compound; space group; method; energy of formation [eV/atom]
Mn3Zn2Ge5; P212121; r2SCAN; 0.11
RaRhCuH₆; P6₃/m; r2SCAN+rVV10; -0.37
CoRu3As8; P2/m; r2SCAN; -0.39
Tl₂Cd₃Te₄; P-3m1; r2SCAN+rVV10; -0.41
CoSnF₇; P-1; r2SCAN+U+rVV10; -2.39
YPtAs; P6₃/mmc; r2SCAN; -1.36
GeIr₂O₅; Cc; r2SCAN; -1.13
ZrGaSi₂; Pmma; r2SCAN; -0.46